Calculated properties

crystal  symmetry  theory  GH [GPa]  Hill-averaged Young's modulus [GPa]  C11 [GPa]  C12 [GPa]  C44 [GPa]
MgSiF6  Fm-3m  DFT-PBEsol  49.68  126.2  220.3  27.38  30.78